Within EAM (force field), AlMoCo6 (P-6m2) (+0.8% biaxial strain in the (11-20) plane) is found to have an elastic strain energy of 0.879 meV/atom and an average in-plane stress (tensile positive) of 1.500 GPa.

Ge1 N2 O1 Si1 (P21, #4) (biaxial ε_∥ = -0.75%, (100) plane) was studied in r²SCAN, where its elastic strain energy equals 1.144 meV/atom and its average in-plane stress (tensile positive) equals -1.871 GPa.

Within r²SCAN, Ba1 Hf2 O6 Sr1 (Fm-3m, #225) (-3.6% biaxial (001) strain at constant perpendicular cell length) (remark: doubtful) is found to have an elastic strain energy of 58.80 meV/atom.

Within PET-OMAD-S (machine-learned potential), O2 Ti1 (Pnma, #62) (+2% biaxial (010) strain at constant perpendicular cell length) (remark: doubtful) is found to have an elastic strain energy of 10.28 meV/atom and an average in-plane stress (tensile positive) of 4.758 GPa.